Relaxed structures from a DFT study of O on P's site at the In core of the Lomer edge dislocation in InP (F-43m)

They can include metastable forms and reference structures, such as a clean host or a free molecule. Learned potentials proposed many of the starting structures, and made any amorphous part.

The defect in the dipole's cell (In280OP279, charge +2, net moment 1 μB), relaxed in r2SCAN:
560
Lattice="20.6708 -20.9767 -2.0937 20.6722 20.9767 2.0832 0 0 16.707" pbc="T T T"
P 11.022 -5.574 -0.096
In 9.657 -1.288 -0.094
In 12.387 -1.288 -0.094
In 20.7 -18.756 -0.007
P 22.862 -17.258 -0.007
P 18.726 -17.202 -0.007
In 21.257 -12.77 -0.007
In 25.399 -12.809 -0.004
In 17.185 -12.618 -0.019
In 13.135 -12.448 -0.008
P 27.553 -11.35 -0.007
P 23.347 -11.266 -0.006
P 19.275 -11.195 -0.007
P 11.022 -11.097 -0.003
P 15.205 -11.054 -0.036
In 8.937 -6.932 0.007
In 13.106 -6.931 0.006
In 17.2 -6.83 0.003
In 21.208 -6.742 -0.005
In 25.361 -6.736 -0.006
In 29.583 -6.651 -0.008
In 33.804 -6.651 -0.009
P 6.932 -5.434 0.001
P 15.112 -5.435 0
P 19.13 -5.224 -0.003
P 23.239 -5.223 -0.006
P 27.416 -5.174 -0.007
P 35.971 -5.175 -0.009
P 31.694 -5.06 -0.008
In 1.56 -0.762 -0.003
In 5.715 -0.838 -0.003
In 16.329 -0.838 -0.006
In 20.484 -0.762 -0.007
In 24.69 -0.733 -0.007
In 38.698 -0.733 -0.011
In 28.969 -0.647 -0.008
In 34.419 -0.648 -0.009
In 11.022 -4.199 2.03
P 9.094 -2.623 2.024
P 12.95 -2.624 2.023
P 27.51 9.923 2.05
P 20.231 -20.199 2.084
In 23.124 -15.782 2.081
In 18.995 -15.728 2.077
P 25.294 -14.33 2.08
P 21.11 -14.246 2.081
P 17.108 -14.059 2.071
In 19.303 -9.755 2.084
In 23.369 -9.763 2.082
In 27.551 -9.798 2.081
In 11.022 -9.699 2.086
In 15.224 -9.696 2.082
P 8.923 -8.328 2.088
P 13.12 -8.328 2.087
P 17.274 -8.253 2.085
P 25.453 -8.257 2.081
P 21.318 -8.22 2.083
P 29.622 -8.207 2.08
In 7.032 -4.024 2.094
In 15.013 -4.024 2.092
In 18.91 -3.762 2.085
In 23.021 -3.737 2.083
In 27.265 -3.661 2.081
In 36.123 -3.662 2.079
In 31.694 -3.509 2.08
P 5.254 -2.27 2.088
P 16.791 -2.27 2.085
P 20.884 -2.213 2.084
P 25.048 -2.203 2.083
P 38.34 -2.203 2.079
P 29.365 -2.113 2.082
P 34.023 -2.114 2.08
In 8.536 1.981 2.059
In 13.509 1.981 2.058
In 4.215 2.187 2.082
In 17.829 2.187 2.078
In 22.015 2.221 2.081
In 26.104 2.253 2.081
In 37.283 2.253 2.078
In 29.917 2.76 2.081
In 33.47 2.758 2.08
P 11.022 3.204 2.075
P 6.485 3.581 2.081
P 15.559 3.58 2.079
P 19.853 3.719 2.082
P 23.989 3.775 2.081
P 27.81 4.075 2.081
P 35.576 4.074 2.08
P 31.694 4.473 2.082
In 8.945 8.011 2.086
In 13.099 8.011 2.085
In 17.317 8.167 2.086
In 21.459 8.207 2.081
In 25.53 8.359 2.067
In 29.581 8.528 2.077
P 11.022 9.606 2.086
P 15.162 9.626 2.085
P 19.369 9.71 2.084
P 23.441 9.782 2.079
In 25.516 14.148 2.089
In 17.356 14.24 2.084
In 21.508 14.235 2.084
P 19.477 15.754 2.084
P 23.586 15.753 2.084
In 20.696 -18.749 4.172
P 22.862 -17.256 4.17
P 18.722 -17.191 4.171
In 21.265 -12.773 4.17
In 25.403 -12.811 4.166
In 17.209 -12.645 4.172
In 13.134 -12.449 4.173
P 27.556 -11.351 4.168
P 23.353 -11.268 4.168
P 19.283 -11.201 4.171
P 11.022 -11.097 4.173
P 15.231 -11.094 4.172
In 8.947 -6.926 4.174
In 13.096 -6.925 4.173
In 17.204 -6.835 4.172
In 21.211 -6.742 4.171
In 25.362 -6.737 4.169
In 29.584 -6.651 4.169
In 33.803 -6.651 4.168
P 11.022 -5.542 4.174
P 6.932 -5.44 4.174
P 15.112 -5.441 4.173
P 19.131 -5.225 4.172
P 23.24 -5.223 4.17
P 27.416 -5.174 4.169
P 35.971 -5.175 4.167
P 31.694 -5.06 4.168
In 9.542 -1.383 4.174
In 12.503 -1.383 4.173
In 1.565 -0.759 4.177
In 5.723 -0.839 4.175
In 16.321 -0.839 4.173
In 20.479 -0.759 4.172
In 24.687 -0.731 4.171
In 38.7 -0.731 4.167
In 28.969 -0.645 4.17
In 34.419 -0.645 4.168
P 7.995 0.592 4.174
P 14.049 0.592 4.173
P 3.762 0.746 4.176
P 18.282 0.746 4.172
P 22.484 0.778 4.172
P 26.699 0.834 4.171
P 36.688 0.834 4.168
P 30.576 1.381 4.17
P 32.81 1.38 4.17
In 11.022 4.802 4.173
In 6.67 5.081 4.174
In 15.375 5.081 4.172
In 19.592 5.195 4.17
In 23.721 5.248 4.165
In 27.695 5.511 4.167
In 35.692 5.51 4.166
In 31.694 5.831 4.166
P 8.924 6.436 4.174
P 13.121 6.436 4.173
P 17.421 6.646 4.171
P 21.605 6.73 4.169
P 25.607 6.918 4.156
P 29.588 7.142 4.166
P 33.799 7.142 4.165
In 11.023 11.171 4.174
In 15.165 11.179 4.173
In 19.347 11.213 4.171
In 23.413 11.222 4.171
In 27.492 11.281 4.167
P 17.263 12.72 4.172
P 25.442 12.724 4.171
P 13.094 12.77 4.173
P 21.398 12.757 4.171
In 19.695 17.239 4.172
In 23.807 17.215 4.172
P 21.833 18.764 4.172
P 20.226 -20.2 6.259
In 23.121 -15.78 6.259
In 18.993 -15.727 6.265
P 25.284 -14.319 6.256
P 21.108 -14.245 6.26
P 17.106 -14.059 6.273
In 19.303 -9.755 6.259
In 23.37 -9.764 6.257
In 27.551 -9.798 6.256
In 11.022 -9.7 6.261
In 15.224 -9.696 6.262
P 8.923 -8.328 6.26
P 13.12 -8.328 6.259
P 17.274 -8.253 6.259
P 25.453 -8.257 6.257
P 21.318 -8.221 6.258
P 29.622 -8.207 6.257
In 11.022 -4.199 6.317
In 7.031 -4.024 6.255
In 15.012 -4.024 6.253
In 18.909 -3.762 6.258
In 23.021 -3.738 6.259
In 27.264 -3.662 6.258
In 36.123 -3.662 6.256
In 31.694 -3.51 6.257
P 9.094 -2.624 6.324
P 12.949 -2.624 6.324
P 5.253 -2.27 6.262
P 16.79 -2.27 6.26
P 20.883 -2.214 6.259
P 25.048 -2.203 6.258
P 38.339 -2.203 6.255
P 29.365 -2.114 6.257
P 34.023 -2.114 6.256
In 8.535 1.982 6.289
In 13.509 1.982 6.288
In 4.213 2.188 6.269
In 17.831 2.188 6.265
In 22.019 2.227 6.261
In 26.104 2.258 6.259
In 37.283 2.258 6.255
In 29.918 2.766 6.257
In 33.469 2.765 6.257
P 11.022 3.204 6.272
P 6.484 3.581 6.268
P 15.56 3.581 6.266
P 19.854 3.721 6.26
P 23.993 3.786 6.259
P 27.81 4.081 6.257
P 35.576 4.08 6.256
P 31.694 4.482 6.257
In 8.946 8.01 6.261
In 13.098 8.01 6.26
In 17.313 8.165 6.257
In 21.451 8.204 6.259
In 25.507 8.332 6.258
In 29.582 8.527 6.257
P 11.022 9.605 6.261
P 15.16 9.625 6.26
P 19.363 9.708 6.258
P 23.432 9.776 6.258
P 27.485 9.883 6.257
In 25.512 14.142 6.258
In 17.355 14.24 6.26
In 21.505 14.234 6.259
P 19.476 15.754 6.26
P 23.585 15.752 6.259
In 20.697 -18.755 8.348
P 22.857 -17.255 8.348
P 18.723 -17.2 8.349
In 21.256 -12.77 8.349
In 25.396 -12.806 8.346
P 23.344 -11.264 8.347
P 27.552 -11.348 8.346
P 11.022 -11.096 8.35
In 8.937 -6.932 8.341
In 13.106 -6.932 8.34
In 17.2 -6.83 8.341
In 21.209 -6.743 8.346
In 25.36 -6.737 8.346
In 29.583 -6.652 8.345
In 33.804 -6.652 8.344
P 6.932 -5.435 8.347
P 15.111 -5.435 8.346
P 19.13 -5.225 8.346
P 23.239 -5.224 8.347
P 27.416 -5.175 8.346
P 35.971 -5.176 8.344
P 31.694 -5.061 8.345
In 20.485 -0.76 8.349
In 24.69 -0.732 8.347
In 38.697 -0.732 8.343
In 28.97 -0.645 8.345
In 34.418 -0.646 8.344
P 22.489 0.777 8.347
P 26.702 0.834 8.346
P 36.686 0.834 8.342
P 30.577 1.381 8.343
P 32.81 1.38 8.343
In 6.66 5.1 8.348
In 15.385 5.099 8.346
In 19.595 5.196 8.349
In 27.696 5.511 8.347
In 35.691 5.511 8.346
In 31.694 5.831 8.348
P 17.431 6.657 8.347
P 21.608 6.732 8.349
P 29.589 7.143 8.348
P 33.799 7.143 8.347
In 11.023 11.17 8.35
In 15.165 11.178 8.348
In 19.346 11.212 8.347
In 23.413 11.222 8.346
In 27.492 11.281 8.348
P 17.263 12.719 8.348
P 25.442 12.724 8.345
P 13.094 12.77 8.349
P 21.397 12.756 8.346
In 19.695 17.239 8.348
In 23.806 17.214 8.346
P 21.832 18.763 8.347
In 17.185 -12.618 8.364
In 13.134 -12.448 8.353
P 19.274 -11.195 8.351
P 15.205 -11.053 8.381
P 11.021 -5.574 8.443
In 9.657 -1.288 8.441
In 12.386 -1.288 8.441
In 1.559 -0.76 8.353
In 5.714 -0.837 8.353
In 16.329 -0.837 8.35
P 7.96 0.569 8.378
P 14.083 0.569 8.377
P 3.75 0.742 8.354
P 18.294 0.742 8.35
In 11.022 4.814 8.357
In 23.723 5.249 8.353
P 8.921 6.443 8.351
P 13.124 6.443 8.351
P 25.608 6.919 8.359
P 20.224 -20.201 10.436
In 23.12 -15.779 10.436
In 18.996 -15.733 10.436
P 25.281 -14.315 10.435
P 21.106 -14.245 10.437
P 17.108 -14.069 10.439
In 23.36 -9.76 10.436
In 27.546 -9.796 10.435
In 11.022 -9.709 10.435
In 19.287 -9.75 10.438
P 25.446 -8.256 10.435
P 17.256 -8.242 10.435
P 21.304 -8.217 10.438
P 29.62 -8.207 10.434
In 7.019 -4.02 10.435
In 15.025 -4.02 10.434
In 18.91 -3.764 10.435
In 23.021 -3.739 10.436
In 27.264 -3.663 10.434
In 36.123 -3.663 10.432
In 31.694 -3.511 10.433
P 5.244 -2.27 10.439
P 16.8 -2.27 10.436
P 20.885 -2.217 10.437
P 25.048 -2.205 10.435
P 38.339 -2.205 10.431
P 29.365 -2.114 10.434
P 34.023 -2.115 10.432
In 8.509 2.017 10.443
In 13.535 2.017 10.441
In 4.207 2.188 10.442
In 17.837 2.188 10.438
In 22.019 2.222 10.436
In 26.105 2.253 10.435
In 37.282 2.254 10.432
In 29.917 2.76 10.433
In 33.47 2.759 10.432
P 11.022 3.209 10.442
P 6.462 3.607 10.439
P 15.582 3.607 10.437
P 19.858 3.722 10.437
P 23.992 3.776 10.437
P 27.811 4.076 10.433
P 35.575 4.075 10.432
P 31.694 4.474 10.431
In 8.944 8.015 10.44
In 13.101 8.014 10.439
In 17.319 8.171 10.436
In 21.46 8.207 10.437
In 25.531 8.36 10.449
In 29.581 8.528 10.438
P 11.022 9.607 10.439
P 15.164 9.628 10.438
P 19.371 9.712 10.437
P 23.442 9.783 10.437
In 25.516 14.147 10.427
In 17.356 14.239 10.437
In 21.507 14.234 10.435
P 19.477 15.753 10.436
P 23.585 15.752 10.434
In 15.178 -9.64 10.475
P 8.984 -8.25 10.483
P 13.059 -8.25 10.483
P 9.096 -2.685 10.528
P 12.948 -2.685 10.528
P 27.511 9.923 10.466
In 11.022 -4.26 10.609
In 20.696 -18.755 12.524
P 22.857 -17.255 12.524
P 18.723 -17.2 12.525
In 21.258 -12.769 12.525
In 25.397 -12.806 12.525
In 17.199 -12.635 12.526
In 13.128 -12.459 12.527
P 23.345 -11.264 12.525
P 27.552 -11.348 12.523
P 19.275 -11.195 12.526
P 11.022 -11.1 12.527
P 15.214 -11.086 12.526
In 9.13 -6.777 12.527
In 12.914 -6.777 12.527
In 17.138 -6.837 12.526
In 21.176 -6.738 12.525
In 25.348 -6.736 12.523
In 29.58 -6.652 12.522
In 33.807 -6.652 12.521
O 11.022 -5.569 12.527
P 7.009 -5.431 12.528
P 15.035 -5.431 12.526
P 19.079 -5.23 12.525
P 23.218 -5.227 12.524
P 27.409 -5.176 12.523
P 35.979 -5.177 12.521
P 31.694 -5.062 12.522
In 9.652 -1.193 12.527
In 12.391 -1.193 12.527
In 1.557 -0.761 12.529
In 5.71 -0.839 12.528
In 16.334 -0.839 12.526
In 20.487 -0.761 12.525
In 24.691 -0.733 12.523
In 38.696 -0.733 12.52
In 28.97 -0.647 12.522
In 34.418 -0.648 12.521
P 7.924 0.619 12.528
P 14.12 0.618 12.526
P 3.746 0.742 12.529
P 18.298 0.742 12.525
P 22.491 0.775 12.524
P 26.703 0.832 12.523
P 36.685 0.832 12.52
P 30.577 1.379 12.521
P 32.81 1.378 12.521
In 11.022 4.815 12.527
In 6.657 5.105 12.528
In 15.388 5.105 12.526
In 19.596 5.197 12.525
In 23.72 5.243 12.524
In 27.697 5.505 12.523
In 35.69 5.505 12.522
In 31.694 5.821 12.521
P 8.92 6.445 12.528
P 13.124 6.445 12.527
P 17.434 6.661 12.526
P 21.61 6.732 12.525
P 25.607 6.908 12.525
P 29.591 7.135 12.521
P 33.797 7.134 12.52
In 11.023 11.172 12.527
In 15.17 11.18 12.527
In 19.356 11.216 12.526
In 23.429 11.227 12.525
P 17.27 12.72 12.526
P 25.46 12.734 12.521
P 13.096 12.77 12.527
P 21.411 12.76 12.526
In 19.695 17.238 12.525
In 23.806 17.213 12.522
P 21.83 18.76 12.525
In 27.538 11.336 12.56
In 11.022 -4.26 14.445
P 9.096 -2.685 14.527
P 12.948 -2.686 14.526
P 20.227 -20.203 14.612
In 23.121 -15.78 14.612
In 18.996 -15.734 14.613
P 25.284 -14.319 14.614
P 21.107 -14.246 14.612
P 17.108 -14.069 14.612
In 23.36 -9.76 14.612
In 27.547 -9.797 14.612
In 11.022 -9.709 14.619
In 19.287 -9.75 14.613
In 15.178 -9.64 14.578
P 8.984 -8.25 14.571
P 13.059 -8.25 14.571
P 25.447 -8.256 14.612
P 17.256 -8.242 14.616
P 21.305 -8.217 14.612
P 29.62 -8.207 14.611
In 7.019 -4.02 14.62
In 15.025 -4.021 14.619
In 18.909 -3.764 14.614
In 23.021 -3.739 14.612
In 27.264 -3.663 14.611
In 36.124 -3.663 14.609
In 31.694 -3.511 14.61
P 5.244 -2.27 14.618
P 16.8 -2.27 14.615
P 20.885 -2.218 14.612
P 25.048 -2.205 14.611
P 38.339 -2.205 14.608
P 29.365 -2.115 14.611
P 34.023 -2.116 14.609
In 8.509 2.017 14.613
In 13.535 2.017 14.612
In 4.207 2.188 14.616
In 17.837 2.188 14.612
In 22.019 2.222 14.612
In 26.105 2.252 14.612
In 37.283 2.253 14.608
In 29.918 2.758 14.61
In 33.469 2.757 14.61
P 11.022 3.209 14.612
P 6.462 3.607 14.618
P 15.582 3.607 14.616
P 19.859 3.722 14.613
P 23.992 3.776 14.612
P 27.812 4.073 14.611
P 35.575 4.072 14.61
P 31.694 4.472 14.61
In 8.944 8.015 14.616
In 13.101 8.015 14.615
In 17.319 8.171 14.616
In 21.458 8.207 14.613
In 25.516 8.342 14.612
In 29.587 8.518 14.611
P 11.022 9.607 14.616
P 15.164 9.628 14.615
P 19.371 9.712 14.615
P 23.441 9.782 14.612
P 27.502 9.891 14.611
In 25.578 14.14 14.611
In 17.369 14.24 14.614
In 21.54 14.239 14.613
P 19.498 15.75 14.613
P 23.637 15.747 14.612
P 7.961 0.569 16.678
P 14.083 0.569 16.676
P 3.75 0.741 16.704
P 18.294 0.741 16.7
P 22.488 0.774 16.7
P 26.701 0.831 16.7
P 36.686 0.832 16.697
P 30.577 1.379 16.699
P 32.81 1.378 16.699
In 11.022 4.814 16.697
In 6.66 5.1 16.708
In 15.385 5.1 16.706
In 19.594 5.196 16.702
In 23.719 5.243 16.701
In 27.697 5.505 16.699
In 35.69 5.505 16.697
In 31.694 5.821 16.7
P 8.921 6.443 16.704
P 13.124 6.443 16.703
P 17.431 6.657 16.705
P 21.608 6.731 16.701
P 25.606 6.908 16.698
P 29.59 7.134 16.7
P 33.797 7.134 16.699
In 11.023 11.171 16.704
In 15.169 11.18 16.704
In 19.356 11.216 16.703
In 23.429 11.228 16.699
In 27.538 11.336 16.663
P 17.269 12.72 16.703
P 25.46 12.735 16.702
P 13.096 12.77 16.704
P 21.411 12.76 16.7
In 19.695 17.238 16.701
In 23.807 17.212 16.702
P 21.831 18.759 16.699
